{"formula": "Fe (110) coating on YF3 (111)", "xc": "r2SCAN+rVV10", "interlayer distance at the interface [angstrom]": 1.95}
{"formula": "I4/mmm In(001) on F-43m AlP(110)", "xc": "r2SCAN+rVV10", "remark": "this method failed a lab check: work of separation", "ideal work of separation [J/m^2]": 0.86}